Relaxed structures from a DFT study of a free-standing 0.59 nm thick (001) film of TaAs (I41md); 4 atomic layers, unlike faces with the top one Ta-terminated, with 8.4 F atoms/nm² adsorbed in an ordered layer on the top face

They can include metastable forms, forms that only their symmetry keeps from distorting, and reference structures, such as a clean host or a free molecule. Many lattices were held, and may come from another functional.

A film (2 As, 1 F and 2 Ta atoms), relaxed in PBEsol:
5
Lattice="3.4446 0 0 0 3.4446 0 0 0 18.9" pbc="T T F"
As 1.855 0.006 7.254
Ta 0.133 1.728 8.292
As 1.855 1.728 10.221
Ta 0.132 0.006 11.225
F 0.131 1.728 12.588

A film (2 As, 1 F and 2 Ta atoms), relaxed in PBEsol:
5
Lattice="3.4446 0 0 0 3.4446 0 0 0 18.9" pbc="T T F"
As 2.08 0.352 7.289
Ta 0.358 2.074 8.282
As 2.08 2.074 10.246
Ta 0.358 0.352 11.161
F 0.358 0.352 13.028

A film (2 As, 1 F and 2 Ta atoms), relaxed in r2SCAN:
5
Lattice="3.4446 0 0 0 3.4446 0 0 0 18.9" pbc="T T F"
As 2.08 0.352 7.245
Ta 0.358 2.074 8.27
As 2.08 2.074 10.26
Ta 0.358 0.352 11.18
F 0.358 0.352 13.05

A film (2 As, 1 F and 2 Ta atoms), relaxed in PBEsol:
5
Lattice="3.4446 0 0 0 3.4446 0 0 0 18.9" pbc="T T F"
As 1.738 0.176 7.297
Ta 0.016 1.899 8.329
As 1.738 1.899 10.26
Ta 0.016 0.176 11.257
F 1.738 0.176 12.637

A film (2 As, 1 F and 2 Ta atoms), relaxed in r2SCAN:
5
Lattice="3.4446 0 0 0 3.4446 0 0 0 18.9" pbc="T T F"
As 1.738 0.176 7.251
Ta 0.016 1.899 8.315
As 1.738 1.899 10.259
Ta 0.016 0.176 11.281
F 1.738 0.176 12.675
